Within RPBE, Ti on the Si site at the Σ11 (113)[1-10] symmetric tilt grain boundary in fluorite CoSi2 (1 solute atom per 0.94 nm²) (remark: not checked against measurements; the fracture surfaces are metastable) is found to have a Rice-Wang change in the work of separation per solute atom (negative if embrittling) (solute left where the cleavage finds it) of 0.27 eV.
Within ωB97M-V/SMD//B3LYP-D4, the aqueous cleavage of the Si-Si bond of Si(OH)3-SiH3 (a cluster model of silicon) by HF2⁻ with NH4⁺ (3 further explicit waters, etchant at 1 mol/L, its parts already together, associative path) (remark: this method missed its lab check) is found to have a gas-phase electronic part of the Gibbs energy barrier at 25 °C of 30.1 kJ/mol, a continuum solvation part of the Gibbs energy barrier at 25 °C of -16.1 kJ/mol, a zero-point part of the Gibbs energy barrier at 25 °C of 6.6 kJ/mol, a thermal enthalpy part of the Gibbs energy barrier at 25 °C of -1.8 kJ/mol and an entropic (-TΔS) part of the Gibbs energy barrier at 25 °C of 54.9 kJ/mol.
Within r2SCAN+rVV10, CoCl2(10-14) with one added CoCl2 unit (1.49 nm² cell) is found to have a highest occupied level of the slab (relative to vacuum) of -6.52 eV and a lowest unoccupied level of the slab (relative to vacuum) of -5.66 eV.
Within optB88-vdW//r2SCAN+rVV10, the reaction HfCpCl3 → Hf(C5H5)Cl2* + Cl* (HfCpCl3 = trichloro(cyclopentadienyl)hafnium) on amorphous WO3 with 4.1 OH per nm² (a model of tungsten's native oxide) (1.46 nm² cell) (remark: not checked against measurements; one patch of a glass that a learned potential made) is found to have a reaction energy (from the separated reactants to the adsorbed products) of -0.20 eV.
A free-standing 0.46 nm diameter [110] nanowire of CoAl [Pm-3m] (6 atoms per repeat, as Al3Co3, 300 K, current along the wire) was studied in r2SCAN on rescaled PBEsol geometries (remark: not checked against measurements; partly reconstructed from the ideal cut), where its ballistic conductance equals 1.20 G₀, its ballistic conductance per cross-sectional area equals 0.551 ×10¹⁵ S/m², its ratio to the bulk's ballistic conductance per area equals 1.45, its ratio to the bulk's conductivity (at the same constant relaxation time) equals 2.26 and its share of the ballistic conductance in the majority spin channel equals 100 %.
An O atom (neighbours Zn at 1.91 Å (which has 4 O), Zn at 1.96 Å (4 O), In at 2.21 Å (6 O), In at 2.37 Å (6 O)) in amorphous multicomponent oxide with In, Ga and Zn cations in a mole ratio of 3:1:2 (quenched, defect-free, sample ID 2, 1 eV broadening applied, energy calibrant: measured ZnO peak) was studied in r2SCAN with half a core hole (remark: not checked against measurements; a learned potential made the glass), where its peak cross-section of the O K-edge absorption (1st of 3 peaks) equals 1.12 Mb, its peak cross-section of the O K-edge absorption (2nd of 3 peaks) equals 1.30 Mb and its peak cross-section of the O K-edge absorption (3rd of 3 peaks) equals 0.53 Mb.
Within r2SCAN-D4/SMD//B3LYP-D4, water-induced Si–O bond scission of Si(OH)F2-OH in aqueous medium (model with 3 extra explicit waters, reacting associatively in pure water) (remark: this method missed its lab check; a lower path may exist) is found to have a Gibbs energy barrier at 25 °C (largest rise from the reactants or any minimum reached first) of 59.6 kJ/mol and a log10 of the Eyring rate per bond in s⁻¹ (25 °C, in pure water) of 2.3.
CH3CH2OH(a) → CH2CH2OH(a) + H(a) on the Mo(110) surface with a preadsorbed bromine density of 5.3 atoms/nm² (slab cell with a surface area of 1.12 nm²) was studied in harmonic transition-state theory on r2SCAN+rVV10//rev-vdW-DF2 (remark: the same calculation in rev-vdW-DF2 missed its lab check on clean surfaces' barriers; the layer rearranges into a higher form than its reference, and a lower one may exist), where its log10 of the forward rate constant in s⁻¹ (200 °C) equals 2.1, its log10 of the forward rate constant in s⁻¹ (300 °C) equals 3.7, its log10 of the forward rate constant in s⁻¹ (400 °C) equals 4.8 and its log10 of the backward rate constant in s⁻¹ (300 °C, per site at unit coverages) equals 3.2.
Ti(HI)NI2/TiN(100) with mixed N/Ti termination was studied in r2SCAN+rVV10//rev-vdW-DF2 (remark: the same calculation in rev-vdW-DF2 missed its lab check; a bond is so stretched that an adsorbate may be little more than its pieces), where its formation energy (against Ti(s), HI(g), NH3(g) and H2(g)) equals -5.68 eV.
Within HSE06 on r2SCAN geometries, an O atom (bonded to 1 In and 2 Ga; 2.43 Å from the defect) at an O vacancy holding one H (charge -1; as H on metal; the missing O was bonded to 2 In, 1 Ga and 1 Zn; nearest metals Zn at 1.8 Å, Ga at 1.9 Å, In at 2.0 Å, In at 2.6 Å and In at 3.8 Å) in amorphous InGaZnO4 with a low mass density of 5.24 g cm⁻³ (remark: such values missed their lab check; a learned potential made the glass; it may ionize in a larger cell; metals trap two of the electrons, and in HSE06 such forms are almost never as stable as charge +1) is found to have a quadrupole coupling C_Q of ¹⁷O of 4.60 MHz.
Within PBEsol on HSE06 geometries, the In vacancy in bixbyite indium(III) oxide (charge +2, spin 3/2, on the In site with 6 O at a mean 2.19 Å, about C2 symmetry, nucleus: In with 6 O at 2.10 to 2.27 Å, 2.27 Å from the atom with the most spin, mean of 2 alike) (remark: a lower, rearranged state exists; the state is in doubt; the ground state is unsure; not a gapped ground state in this method; the isotropic part lacks core polarization) is found to have an isotropic ¹¹⁵In hyperfine coupling a of -45.5 MHz and an axial ¹¹⁵In hyperfine coupling b (A∥ = a + 2b) of -0.42 MHz.
Within transition-state theory on CCSD(T)//PBE0-D3(BJ), the gas-phase reaction PH2(OtBu) → PH2(OH) + Me2C=CH2 (remark: not checked against measurements) is found to have a log10 of the high-pressure rate constant in s⁻¹ (200 °C) of -11.3, a log10 of the high-pressure rate constant in s⁻¹ (300 °C) of -6.8 and a log10 of the high-pressure rate constant in s⁻¹ (400 °C) of -3.6.
an isolated neutral Ga–Ge atom pair (lowest state found, classical two-body scattering using the repulsive portion of V(R), COM collision energy) was studied in scalar-relativistic r2SCAN (remark: not checked against measurements), where its momentum-transfer cross section (at 100 eV) equals 3.66 Å², its momentum-transfer cross section (at 300 eV) equals 2.34 Å², its momentum-transfer cross section (at 1000 eV) equals 1.30 Å² and its momentum-transfer cross section (at 3000 eV) equals 0.662 Å².
Within r2SCAN+rVV10, the etch step *WO2 + *F → WO2F(g) (the W is an adatom, and takes F from the terrace) on W(110) with 8.0×10¹⁴ F/cm² on its terrace (1.13 nm² slab cell) (remark: the open-shell product is less sure) is found to have a zero-point correction to the reaction energy (to the separated products) of -0.04 eV.
Within r2SCAN-D4/SMD//B3LYP-D4, the aqueous oxidation of the Ge-Ge bond of Ge(SiH3)2(OH)-GeH3 (a cluster model of SiGe) by peracetic acid (3 extra explicit waters, c(etchant) = 1 mol/L, oxidation in one step) (remark: this method missed its lab check; B3LYP-D4 and ωB97M-V disagree, so the saddle may be misplaced; ωB97M-V's barriers for Ge and SiGe are far above those from measured etch rates) is found to have a Gibbs energy barrier at 25 °C (largest rise from the reactants or any minimum reached first) of 74.4 kJ/mol and a log10 of the Eyring rate per bond in s⁻¹ (25 °C, 1 mol/L of etchant) of -0.2.
Within r2SCAN+rVV10//rev-vdW-DF2, the reaction Ni(dmap)2* → Ni(dmap)* + dmap* on Si-terminated NiSi2(111) (dmap: 1-dimethylamino-2-propoxide) (remark: the same calculation in rev-vdW-DF2 missed its lab check) is found to have an activation barrier from the adsorbed reactant of 0.48 eV and an energy of the transition state relative to the gas-phase reactant of -1.24 eV.
A Si atom (bonded to 1 F at 1.58 Å, 1 O at 1.61 Å and 2 N at 1.72 to 1.76 Å; bonded to the added F; 1.8 Å into the amorphous Si4O5N2 from the interface) at a Si dangling bond (backed by two N and one O) with added F (charge 0; 2.4 Å into the amorphous Si4O5N2 from the interface) in a stack of Si4O5N2 layer on the (001) surface of silicon was studied in HSE06 (remark: one small model of the interface), where its intrinsic-atomic-orbital (IAO) charge of Si (ground state) equals 1.74 e.
The reaction Si-H + HCl → Si-Cl + H2 of one molecule with one Si-H bond in hydrogenated amorphous silicon carbonitride (SiCN:H) with 39% H (modelled as Si36N22C28H54) (at one 1.5 Å bond picked for a low transition state, with the attacked Si bonded to 1 H, 2 N and 1 C, and the leaving H to 1 Si) was studied in rev-vdW-DF2 on r2SCAN+rVV10 geometries (remark: the same calculation in r2SCAN+rVV10 missed its lab check on reaction energies; the glass is a bond-switching model), where its reaction energy (from the free gas and the empty glass, with the by-product removed to the gas, negative if favourable) equals -0.82 eV.
Within TASK on r2SCAN+rVV10 geometries, a parallel-plate capacitor of wurtzite-type Al0.67Sc0.33N(0001) with both Mo(110) plates grounded (8 cation planes thick, ordered alloy with zigzag chains of the rarer cation, bcc Mo strained to fit the film, abrupt single-domain model, with 1 N added for each outermost cation at its top interface, polarized toward the top interface) (remark: the same calculation in HSE06 missed its lab check) is found to have an electron barrier (interface that the polarization points away from) of 1.46 eV, an electron barrier (interface that the polarization points toward) of 2.51 eV, a hole barrier (interface that the polarization points away from) of 2.59 eV and a hole barrier (interface that the polarization points toward) of 1.55 eV.
A defect pair of a substitutional C dopant and a H interstitial in germanium (Ge) (total magnetization (μB): 1 for q = 0, 0 for q = -1, metastable minimum for q = 0) was studied in r2SCAN + one-dimensional multiphonon theory with HSE06 coupling (remark: it has rearranged away from the named sites; one charge would lose its carrier to a band; the carrier changes its orbital on the way; depends on the cell's size; from an extrapolated curve; near or past the s-wave limit, so it only shows fast capture; such values missed their lab check badly, and real capture can be far faster), where its direct multiphonon capture cross-section at 300 K (hole capture at charge -1) equals 1e-14 cm².
Within HSE06, B replacing Al in aluminum nitride (AlN) (most favourable atomic arrangement for each defect charge) (remark: not checked against measurements) is found to have a relaxation volume (charge 0) of -10.3 Å³, a slope of the formation energy with tensile biaxial strain in the (001) plane (charge 0) of 209 meV/% and a slope of the formation energy with tensile strain under uniaxial stress along [100] (charge 0) of 74 meV/%.
A Sn atom (in C6H18N3Sn; bonded to 3 N, and to Si of the surface) of reacted Sn(NMe2)4 (split into C6H18N3Sn (on Si) and C2H6N (on Si)) on Si(100)-(2×1), with one H on each dimer atom (coverage 0.85 per nm²) was studied in HSE06 ΔSCF on r2SCAN+rVV10 geometries (remark: its lab check passed, but had no case like this; its calibration, in a metal, may not carry over; other products may be lower), where its core-level Sn 3d5/2 binding energy (from the vacuum level of the adsorbate-free surface, calibrated to one measured line) equals 490.45 eV.
iPrOH adsorbed on hydroxylated hexagonal La2O3(0001), with 10.0 OH per nm² (coverage 0.83 × 10¹⁴ cm⁻², molecular state) was studied in r2SCAN+rVV10 (remark: one of several forms of this termination; the surface is metastable, as it has a lower form), where its shortest bond from adsorbate O to surface La equals 2.74 Å, its shortest hydrogen bond (O-H···O, from the adsorbate's H to the acceptor) equals 1.42 Å and its largest change in O-H bond length on adsorption equals 0.102 Å.
The reaction O-H* + MoO2Cl2 → O-MoO2Cl* + HCl (first ligand exchange) on 4H-SiC(0001), with one OH on each top Si atom (in-plane supercell area 0.98 nm²) was studied in rev-vdW-DF2//r2SCAN+rVV10 (remark: not checked against measurements; on the hexagonally stacked one of this polytype's two terraces), where its adsorption energy before reaction (negative if bound) equals -0.33 eV, its reaction energy (from the separated reactants to the separated products) equals -0.15 eV, its reaction energy (from the separated reactants to the separated products, at the best site found) equals -0.23 eV, its reaction energy (from the separated reactants to the adsorbed products, before desorption) equals -0.44 eV and its desorption energy of the gaseous product equals 0.29 eV.
Within HSE06-D3(BJ)//r2SCAN+rVV10, the etch step (*O)4Si + HF(g) + HF(g) → (*O)3SiF + *OH + HF(g) (HF breaking the Si-O back bond, with a second HF as the proton's relay) on bare α-quartz SiO2(0001), closed by siloxane bridges (1.44 nm² cell) (remark: not checked against measurements) is found to have a co-adsorption energy of both molecules before reaction (negative if bound) of -0.60 eV, a reaction energy (from the separated reactants to the separated products) of -0.97 eV and a reaction energy (from the separated reactants to the adsorbed products, before desorption) of -0.58 eV.
the second intermediate in the aqueous cleavage of the Si-O bond of Si(OSiH3)F2-OSiH3 (a cluster model of SiO2) by water (helped by acetic acid) (3 further explicit waters, etchant at 1 mol/L, associative path; at this point: adduct) was studied in ωB97M-V/SMD//B3LYP-D4, where its Si-O Wiberg bond order (bond to the leaving group) equals 0.66, its intrinsic atomic orbital charge on the central Si equals 1.94 e and its intrinsic atomic orbital charge on the leaving O equals -1.01 e.
Within HISS, V_O near the m-HfO2(001)/a-SiO2 interface (1.5 Å into the monoclinic HfO2 from interface 1, total charge 0, reaction: the O vacancy + H2 → 2 H on its cations) (remark: one path at one site in one model; the H2 is bound to the site; not checked against measurements) is found to have an energy of the transition state relative to the neutral site alone and H2 in the gas of -0.06 eV and an energy of the final state relative to the neutral site alone and H2 in the gas of -1.56 eV.
Within RPBE on rescaled r2SCAN geometries, a free-standing [100] NW (diameter 0.83 nm) of IrAl [No. 221] (12-atom Al6Ir6 repeat unit) (remark: this method missed its lab check on elements' work functions) is found to have a work function of 4.38 eV.
polar orthorhombic (Pca21) ZrO2 with La on 12.5% of the cation sites and F on 6.25% of the anion sites (stress-free, one quasi-random Zr28La4O60F4 cell, single domain, axis 1 the long one and 3 along the polarization as counted from fluorite) was studied in HSE06 (remark: not checked against measurements), where its elastic constant C11 equals 264 GPa, its elastic constant C22 equals 343 GPa, its elastic constant C33 equals 354 GPa, its elastic constant C23 equals 127 GPa, its elastic constant C13 equals 86 GPa and its elastic constant C12 equals 105 GPa.
Within rev-vdW-DF2, Ga substituting for one Ir atom at a depth of 3.5 Å in Si-terminated IrSi(011) (lattice parameters b < a < c) (remark: this method missed its lab check on pure metals; a whole plane shifted sideways, so it may depend on the slab's size) is found to have a substitution energy (Ga taken from gaseous GaH3 minus 3/2 H2, Ir returned to solid Ir) of -0.46 eV.
Within r2SCAN+rVV10//rev-vdW-DF2, Al/Rh-terminated RhAl(110): AlH3(N(CH3)3)* -> AlH3* + N(CH3)3* (remark: the same calculation in rev-vdW-DF2 missed its lab check; it probably has a faster way to split) is found to have an activation barrier from the adsorbed reactant of 0.99 eV and an energy of the transition state relative to the gas-phase reactant of -2.64 eV.
An O atom (bonded to 2 In and 2 Zn; 3.58 Å from the defect) at an O vacancy (charge +2; the missing O was bonded to 4 In; nearest metals In at 2.3 Å, In at 2.3 Å, In at 2.3 Å, In at 2.5 Å and In at 3.3 Å) in amorphous In-Zn-O with In:Zn = 1:1 was studied in r2SCAN (remark: such values missed their lab check; a learned potential made the glass; the structure isn't a minimum in HSE06; includes a lasting rearrangement of the glass), where its quadrupole coupling C_Q of ¹⁷O equals 3.11 MHz and its field-gradient asymmetry η equals 0.89.